DFT results

HSE06 predicts that Ag2Cu4O7F (space group P1) (intermediate pair configuration) (remark: doubtful: it includes the strain energy of another functional's geometry) has a pair association energy (negative favors association) of -0.352 eV.